Task: estimate the HSE03 result for the (010) surface plane of monoclinic AuLaS2 (C2/m) (9.2 Å thick film).
Answer: ionization potential (IP) 5.66 eV

Task: estimate the DFT-r2SCAN result for the (11-20) surface of BaSrSbI (R3m) (7.3 Å film).
Answer: ionization potential (IP) 3.34 eV